Calculated properties

FeCo3Ni3 (P63/m)
functional: MACE-MPA-0 (machine-learned potential)
min. optical phonon freq. at Γ (imag. as negative): 144.2 1/cm